Computed values

## V10Mn (C2/m, No. 12)
r²SCAN results
mean atoms-in-molecules (AIM) charge on V: 0.09 e
mean atoms-in-molecules (AIM) charge on Mn: -0.94 e

## Ti5NbSn2 (I4/mmm)
r²SCAN results
DOS at EF with SOC: 0.76 per eV per atom

## K2BaCd2Te4 (C2/m)
r2SCAN+rVV10 results
n-type DOS effective mass: 0.24 mₑ
conduction band effective density of states Nc at room temperature: 2.9e+18 cm^-3
energy difference between the first and second conduction bands: 0.19 eV
valence-band hole effective mass: 0.79 mₑ
valence band DOS mass: 1.9 mₑ
effective density of states at the valence band edge at room temperature: 6.4e+19 cm^-3

## Rb2CeZn3F12 (R-3m)
r²SCAN results
valence-band separation Ev1 − Ev2: 0.90 eV

## cubic hafnium(IV) nitride
r²SCAN results
average Bader volume of Hf: 10.0 Å³
average Bader volume of N: 11.4 Å³

## Sr2MgAg3Ga4 (P-4m2)
r²SCAN results
formation energy from the elements: -0.31 eV per atom

## Sr2ZnPN (P2_1/m, No. 11)
r²SCAN results
Zn–N nearest-neighbor distance: 1.91 Å
Zn–P nearest-neighbor distance: 2.37 Å
Sr–N nearest-neighbor distance: 2.49 Å

## Tl2CmP2S7 (C2/m, No. 12)
r2SCAN+rVV10 results
electron effective mass: 1.20 mₑ

## SmPdGa (Pnma, No. 62)
r²SCAN results
g(EF): 0.56 per eV per atom

## Mg3PdPt2 (P4/mmm, No. 123)
r²SCAN results
EFG Vzz (Pd): 6.69 ×10²¹ V/m²
EFG asymmetry (Pd): 0.00
Pd NQCC (absolute value): 107 MHz
highest ν_NQR(Pd): 32.0 MHz

## AuF5 (C2/c)
r2SCAN+rVV10 results
Au–F nearest-neighbor distance: 1.89 Å

## C14H13N5O5S (P-1, No. 2)
r2SCAN+rVV10 shifted to the HSE06 gap results
principal refractive index at 589 nm (39° from b): 1.53
n (λ = 589 nm, E at 29° to a): 1.94
refractive index at 589 nm at 39° to the c axis: 1.97